At the HSE level, V_Zn close to the interface of amorphous HfO₂ deposited on amorphous InGaZn₄O₇ (2.2 Å into the amorphous InGaZn4O7 from interface 1) (remark: one site in one model; a metastable level; the defect moves or rebonds away from this site; includes a wider rearrangement of the stack; this method missed its lab check) shows a defect level (+2/+1) above E_V of a-InGaZn₄O₇ of 1.36 eV, a defect level (+1/0) above E_V of a-InGaZn₄O₇ of 1.32 eV and a defect level (0/-2) above E_V of a-InGaZn₄O₇ of 1.30 eV.

According to TASK, O vacancy near the amorphous Al₂O₃/amorphous InGaZn₄O₇ interface (1.0 Å into the amorphous InGaZn4O7 from interface 1) (remark: one site in one model; a metastable level in HSE06; the glass itself may hold the carrier; the same calculation in HSE06 missed its lab check) has a defect level (+1/0) above E_V of a-InGaZn₄O₇ of 1.42 eV.